Task: estimate the r2SCAN+rVV10 result for face-centered cubic Ag(111) on cubic pyrochlore Ca$_{2}$Ta$_{2}$O$_{7}$(110) (remark: this method failed a lab check: work of separation).
Answer: ideal work of separation 0.485 J m⁻²

Task: estimate the r2SCAN+rVV10 result for hexagonal Ti(0001) on orthorhombic CuTe(001).
Answer: ideal work of separation 2.11 J m⁻², closest atomic contact across the interface 2.58 Å and Φ(Ti) − Φ(CuTe) 0.134 eV

Task: estimate the r2SCAN+rVV10 result for tetragonal Sr$_{3}$Ti$_{2}$O$_{7}$(001) on tetragonal Sr$_{2}$TiO$_{4}$(001).
Answer: ideal work of separation 1.80 J m⁻², closest atomic contact across the interface 2.46 Å and interface dipole barrier -0.0814 eV

Q: What does r2SCAN+rVV10 give for tetragonal CsAuCl$_{3}$(112) on cubic InP(110)?
A: The ideal work of separation is 0.873 J m⁻², the closest atomic contact across the interface is 2.07 Å and the interface dipole barrier is 0.0840 eV.

Q: What does r2SCAN+rVV10 give for P42/ncm AuBr(001) on F-43m AlAs(110)?
A: The ideal work of separation is 0.178 J m⁻², the closest atomic contact across the interface is 3.42 Å and the interface dipole barrier is 0.000244 eV.

Q: What does r2SCAN+rVV10 give for orthorhombic Bi$_{2}$GeO$_{5}$(110) on B2 TlCl(100), coincidence cell 2?
A: The ideal work of separation is 0.494 J m⁻², the closest atomic contact across the interface is 2.58 Å and the interface dipole barrier is -0.161 eV.

Q: What does r2SCAN+rVV10 give for cubic BP(111)B on α-Li$_{2}$O(111)?
A: The ideal work of separation is 1.96 J m⁻², the closest atomic contact across the interface is 1.38 Å and the interface dipole barrier is 4.34 eV.

Task: estimate the r2SCAN+rVV10 result for Fm-3m ThP(100) on R-3m RbLuO2(0001) (remark: this method failed a lab check: work of separation).
Answer: ideal work of separation 0.264 J m⁻²

Q: What does r2SCAN+rVV10 give for F-43m GaAs(110) on P42/mnm Bi2MgO6(110)?
A: The ideal work of separation is 1.99 J m⁻², the closest atomic contact across the interface is 1.74 Å and the interface dipole barrier is -1.98 eV.

Q: What does r2SCAN+rVV10 give for rhombohedral InSe(0001) on cubic InP(111)B?
A: The ideal work of separation is 0.350 J m⁻², the closest atomic contact across the interface is 2.68 Å and the interface dipole barrier is -0.267 eV.

Task: estimate the r2SCAN+rVV10 result for hexagonal V$_{2}$AlC(0001) on hexagonal Co(0001).
Answer: ideal work of separation 5.27 J m⁻², closest atomic contact across the interface 2.35 Å and Φ(V$_{2}$AlC) − Φ(Co) -0.135 eV

Task: estimate the r2SCAN+rVV10 result for cubic LaMg(110) on cubic LuPd(110).
Answer: ideal work of separation 1.89 J m⁻², closest atomic contact across the interface 2.83 Å and Φ(LaMg) − Φ(LuPd) -0.173 eV

Q: What does r2SCAN+rVV10 give for antifluorite Rh$_{2}$P(110) on cubic LaMg(110)?
A: The ideal work of separation is 3.65 J m⁻², the closest atomic contact across the interface is 2.79 Å and the Φ(Rh$_{2}$P) − Φ(LaMg) is 1.49 eV.

Task: estimate the r2SCAN+rVV10 result for cubic Rb$_{2}$TeCl$_{6}$(100) on orthorhombic LiC(011).
Answer: ideal work of separation 0.166 J m⁻², closest atomic contact across the interface 2.69 Å and interface dipole barrier -0.0953 eV

Task: estimate the r2SCAN+rVV10 result for cubic MgAu(110) on α-Al(110).
Answer: ideal work of separation 1.76 J m⁻², closest atomic contact across the interface 2.53 Å and Φ(MgAu) − Φ(Al) -0.0274 eV

Task: estimate the r2SCAN+rVV10 result for cubic CoSi$_{2}$(110) on monoclinic Ba$_{2}$TiO$_{4}$(10$\bar{1}$) (remark: this method failed a lab check: work of separation).
Answer: ideal work of separation 1.40 J m⁻²

Task: estimate the r2SCAN+rVV10 result for Im-3m Ta(111) on C2/m Ga4GeO8(20-1) (remark: this method failed a lab check: work of separation).
Answer: ideal work of separation 2.23 J m⁻²

Task: estimate the r2SCAN+rVV10 result for P-3m1 SrMg2Sb2(10-11) on Pbcn AlTaO4(010).
Answer: ideal work of separation 0.998 J m⁻², closest atomic contact across the interface 1.96 Å and interface dipole barrier -0.0570 eV

Task: estimate the r2SCAN+rVV10 result for ZnTiO$_{3}$(10$\bar{1}$4) (ilmenite structure) covered by Zn(0001) (remark: this method failed a lab check: a work of adhesion's change between two substrates).
Answer: ideal work of separation 0.590 J m⁻², W$_{adh}$ (upper limit 2 × metal surface energy) 0.587 J m⁻² and equilibrium contact angle 89.0 degrees

Q: What does r2SCAN+rVV10 give for Cmcm BaPd(111) on C2/m Hf2Te(001)?
A: The ideal work of separation is 1.11 J m⁻², the closest atomic contact across the interface is 2.64 Å and the Φ(BaPd) − Φ(Hf$_{2}$Te) is -0.812 eV.

Task: estimate the r2SCAN+rVV10 result for Fm-3m Ag(110) on Pna21 LiB3O5(100) (remark: this method failed a lab check: work of separation).
Answer: ideal work of separation 0.504 J m⁻²

Q: What does r2SCAN+rVV10 give for fcc Cu(110) on tetragonal CuBSe$_{2}$(110) (remark: this method failed a lab check: work of separation)?
A: The ideal work of separation is 1.27 J m⁻².

Q: What does r2SCAN+rVV10 give for hexagonal WC(11$\bar{2}$0) on orthorhombic Mg$_{2}$SiO$_{4}$(100), coincidence cell 2 (remark: this method failed a lab check: work of separation)?
A: The ideal work of separation is 1.25 J m⁻².

Task: estimate the r2SCAN+rVV10 result for rhombohedral perovskite CsGeI$_{3}$(11$\bar{2}$0) on cubic BaSnO$_{3}$(100), coincidence cell 3.
Answer: ideal work of separation 0.304 J m⁻², closest atomic contact across the interface 2.92 Å and interface dipole barrier 0.202 eV

Task: estimate the r2SCAN+rVV10 result for monoclinic TaTe$_{2}$(20$\bar{1}$) on α-W(110), coincidence cell 2.
Answer: ideal work of separation 1.71 J m⁻², closest atomic contact across the interface 2.76 Å and Φ(TaTe$_{2}$) − Φ(W) -0.00667 eV

Q: What does r2SCAN+rVV10 give for antifluorite K$_{2}$Te(111) on hexagonal WSe$_{2}$(0001)?
A: The ideal work of separation is 0.253 J m⁻², the closest atomic contact across the interface is 3.49 Å and the interface dipole barrier is -0.812 eV.

Q: What does r2SCAN+rVV10 give for Fm-3m RbH(100) on R3m MoS2(0001)?
A: The ideal work of separation is 0.265 J m⁻², the closest atomic contact across the interface is 3.45 Å and the interface dipole barrier is -1.05 eV.

Task: estimate the r2SCAN+rVV10 result for hexagonal NbB$_{2}$(10$\bar{1}$1) on orthorhombic WTe$_{2}$(001).
Answer: ideal work of separation 0.641 J m⁻², closest atomic contact across the interface 2.65 Å and Φ(NbB$_{2}$) − Φ(WTe$_{2}$) -0.225 eV

Q: What does r2SCAN+rVV10 give for α-Al(100) on CsCl-type ErMg(100)?
A: The ideal work of separation is 2.42 J m⁻², the closest atomic contact across the interface is 2.90 Å and the Φ(Al) − Φ(ErMg) is 1.21 eV.

Task: estimate the r2SCAN+rVV10 result for cubic ScPdSb(100) on monoclinic TaON(11$\bar{1}$).
Answer: ideal work of separation 1.35 J m⁻², closest atomic contact across the interface 2.06 Å and interface dipole barrier -0.341 eV

Q: What does r2SCAN+rVV10 give for hexagonal WSe$_{2}$(0001) on CaFe2O4-type SrY$_{2}$O$_{4}$(100)?
A: The ideal work of separation is 0.382 J m⁻², the closest atomic contact across the interface is 3.26 Å and the interface dipole barrier is 0.334 eV.

Q: What does r2SCAN+rVV10 give for rhombohedral Al$_{2}$O$_{3}$(0001) on cubic GaAs(111)A, coincidence cell 2?
A: The ideal work of separation is 1.10 J m⁻², the closest atomic contact across the interface is 2.16 Å and the interface dipole barrier is -1.87 eV.